r²SCAN gives Ba2Al3Ge (space group Pmm2) an avg. Im ε$_{inter}$ for λ from 800 to 2500 nm of 11.